Simulation summary

According to r2SCAN, a Zn atom (bonded to 4 O; 3.70 Å from the defect) at an O vacancy (charge +2; the missing O was bonded to 1 In, 1 Ga and 1 Zn; nearest metals Ga at 2.1 Å, In at 2.5 Å, Zn at 2.5 Å, In at 3.3 Å and Ga at 3.4 Å) in low-density a-InGaZnO$_{4}$ model with ρ = 4.75 g·cm⁻³ (remark: such values missed their lab check; a learned potential made the glass) has a nuclear quadrupole coupling constant C_Q of ⁶⁷Zn of -17.2 MHz and an electric field gradient asymmetry parameter of 0.72.